| Compound | Symmetry | Method | Remark | Magnetization M [μ_B/atom] |
|---|---|---|---|---|
| MgMnO(PO4) | C2/c | DFT (r2SCAN) | - | 0.0 |
| CsRbCuP | Ama2 | DFT (r2SCAN) | - | 0.0 |
| Ba2Os2Ir2B | Imm2 | DFT (r2SCAN) | - | 0.0 |
| NaHg2InTe4 | I-42m | r2SCAN+rVV10 | - | 0.0 |
| CuMn2SbO6 | R3 | DFT (r2SCAN) | - | 0.8 |
| TmOI | P4/nmm | vdW-DF-cx | 4f moments left out | 0.0 |
| cubic YHO | F-43m | DFT-PBE | - | 0.0 |
| MnTe2 | Fd-3m | DFT (r2SCAN) | - | 1.0 |